Task: estimate the r2SCAN+rVV10 with HSE06 band edges result for a film of lanthanum oxyorthosilicate (010) [P2₁/c] on aluminum arsenide (110) [F-43m].
Answer: valence band lineup (La₂SiO₅ measured from AlAs) -2.35 eV and conduction band lineup (La₂SiO₅ measured from AlAs) 1.91 eV

Q: What does r2SCAN+rVV10 with HSE06 band edges give for a film of magnesium sulfide (100) [Fm-3m] on lanthanum bromide (10-11) [P6₃/m]?
A: The valence band lineup (MgS measured from LaBr₃) is 1.38 eV and the conduction band lineup (MgS measured from LaBr₃) is 0.809 eV.

Q: What does r2SCAN+rVV10 with HSE06 band edges give for a film of lanthanum oxysulfide (0001) [P-3m1] on tin selenide (100) [Pnma]?
A: The valence band lineup (La₂O₂S measured from SnSe) is -1.62 eV and the conduction band lineup (La₂O₂S measured from SnSe) is 1.48 eV.

Q: What does r2SCAN+rVV10 with HSE06 band edges give for Pca21 HfO2(110) on R-3m KPrS2(10-14) (remark: 4f levels left out)?
A: The valence band lineup (HfO₂ measured from KPrS₂) is -2.01 eV and the conduction band lineup (HfO₂ measured from KPrS₂) is 0.950 eV.

Task: estimate the r2SCAN+rVV10 with HSE06 band edges result for a film of potassium magnesium fluoride (100) [Pm-3m] on indium nitride (10-10) [P6₃mc].
Answer: valence band lineup (KMgF₃ measured from InN) -4.20 eV and conduction band lineup (KMgF₃ measured from InN) 4.91 eV

Q: What does r2SCAN+rVV10 with HSE06 band edges give for a film of lithium hexafluorozirconate (20-21) [P-31m] on GeAsSe(001) [Pnna]?
A: The valence band lineup (Li₂ZrF₆ measured from GeAsSe) is -5.67 eV and the conduction band lineup (Li₂ZrF₆ measured from GeAsSe) is 1.04 eV.

Task: estimate the r2SCAN+rVV10 with HSE06 band edges result for a film of lithium chloride (100) [Fm-3m] on indium germanate (111) [C2/m], coincidence cell 2.
Answer: valence band lineup (LiCl measured from In₂Ge₂O₇) 0.765 eV and conduction band lineup (LiCl measured from In₂Ge₂O₇) 4.78 eV

Q: What does r2SCAN+rVV10 with HSE06 band edges give for a film of AlGa₃N₄(010) [Cm] [wurtzite (11-20)] on silver gallium sulfide (103) [I-42d]?
A: The valence band lineup (AlGa₃N₄ measured from AgGaS₂) is -0.574 eV and the conduction band lineup (AlGa₃N₄ measured from AgGaS₂) is 0.888 eV.

Task: estimate the r2SCAN+rVV10 with HSE06 band edges result for a film of cadmium sulfide (110) [F-43m] on germanium(100) [Fd-3m], coincidence cell 2.
Answer: valence band lineup (CdS measured from Ge) -1.83 eV and conduction band lineup (CdS measured from Ge) -0.393 eV
As measured, the interface of Ge with CdS has a valence band offset of 1.72 eV (in size, average of several experiments, no intralayer) and a conduction band offset of 0 eV (in size, amorphous Ge on cleaved CdS, photoemission).

Q: What does r2SCAN+rVV10 with HSE06 band edges give for a film of tin(IV) fluoride (001) [I4/mmm] on sodium chloride (100) [Fm-3m]?
A: The valence band lineup (SnF₄ measured from NaCl) is -5.27 eV and the conduction band lineup (SnF₄ measured from NaCl) is -6.41 eV.

Q: What does r2SCAN+rVV10 with HSE06 band edges give for a film of sodium chloride (100) [Fm-3m] on antimony trisulfide (100) [Pnma]?
A: The valence band lineup (NaCl measured from Sb₂S₃) is -1.92 eV and the conduction band lineup (NaCl measured from Sb₂S₃) is 2.98 eV.

Task: estimate the r2SCAN+rVV10 with HSE06 band edges result for C2/c BiVO4(110) on C2/c Nb2O5(001).
Answer: valence band lineup (BiVO₄ measured from Nb₂O₅) 1.11 eV and conduction band lineup (BiVO₄ measured from Nb₂O₅) 0.139 eV

Q: What does r2SCAN+rVV10 with HSE06 band edges give for Fm-3m KCl(100) on I-42d AgAlSe2(101)?
A: The valence band lineup (KCl measured from AgAlSe₂) is -2.13 eV and the conduction band lineup (KCl measured from AgAlSe₂) is 2.15 eV.

Task: estimate the r2SCAN+rVV10 with HSE06 band edges result for Fm-3m NaBr(100) on Fm-3m Li2Se(110), fit 2.
Answer: valence band lineup (NaBr measured from Li₂Se) -2.29 eV and conduction band lineup (NaBr measured from Li₂Se) -0.632 eV

Q: What does r2SCAN+rVV10 with HSE06 band edges give for a film of mercuric iodide (001) [P4₂/nmc] on tin monoxide (001) [P4/nmm]?
A: The valence band lineup (HgI₂ measured from SnO) is -1.65 eV and the conduction band lineup (HgI₂ measured from SnO) is -0.120 eV.

Q: What does r2SCAN+rVV10 with HSE06 band edges give for a film of strontium metatantalate (100) [Pnma] on lanthanum aluminate (10-14) [R-3c]?
A: The valence band lineup (SrTa₂O₆ measured from LaAlO₃) is -0.617 eV and the conduction band lineup (SrTa₂O₆ measured from LaAlO₃) is -1.06 eV.

Task: estimate the r2SCAN+rVV10 with HSE06 band edges result for Fm-3m NaF(100) on Fm-3m NaCl(100).
Answer: valence band lineup (NaF measured from NaCl) -1.08 eV and conduction band lineup (NaF measured from NaCl) 1.07 eV

Task: estimate the r2SCAN+rVV10 with HSE06 band edges result for a film of hafnium disulfide (0001) [P-3m1] on hafnium oxide (111) [Fm-3m].
Answer: valence band lineup (HfS₂ measured from HfO₂) 0.542 eV and conduction band lineup (HfS₂ measured from HfO₂) -3.04 eV

Task: estimate the r2SCAN+rVV10 with HSE06 band edges result for a film of sodium chloride (100) [Fm-3m] on rubidium fluoride (100) [Fm-3m].
Answer: valence band lineup (NaCl measured from RbF) 1.43 eV and conduction band lineup (NaCl measured from RbF) 0.378 eV

Task: estimate the r2SCAN+rVV10 with HSE06 band edges result for a film of SnF₃(100) [Fm-3m] on magnesium oxide (100) [Fm-3m].
Answer: valence band lineup (SnF₃ measured from MgO) 0.109 eV and conduction band lineup (SnF₃ measured from MgO) -2.61 eV

Q: What does r2SCAN+rVV10 with HSE06 band edges give for a film of magnesium phosphide (110) [Ia-3] on lanthanum yttrium oxide (001) [Pnma], coincidence cell 2?
A: The valence band lineup (Mg₃P₂ measured from LaYO₃) is 1.87 eV and the conduction band lineup (Mg₃P₂ measured from LaYO₃) is -2.26 eV.

Task: estimate the r2SCAN+rVV10 with HSE06 band edges result for a film of barium selenide (100) [Fm-3m] on calcium peroxide (001) [I4/mmm].
Answer: valence band lineup (BaSe measured from CaO₂) 1.70 eV and conduction band lineup (BaSe measured from CaO₂) -0.745 eV

Task: estimate the r2SCAN+rVV10 with HSE06 band edges result for Fm-3m NaCl(100) on P-3m1 Sm2O2Se(01-11), fit 2 (remark: 4f levels left out).
Answer: valence band lineup (NaCl measured from Sm₂O₂Se) -3.02 eV and conduction band lineup (NaCl measured from Sm₂O₂Se) 0.689 eV

Task: estimate the r2SCAN+rVV10 with HSE06 band edges result for a film of calcium tungstate (001) [I4₁/a] on silver zinc tin sulfide (001) [I-42m].
Answer: valence band lineup (CaWO₄ measured from Ag₂ZnSnS₄) -3.20 eV and conduction band lineup (CaWO₄ measured from Ag₂ZnSnS₄) 1.05 eV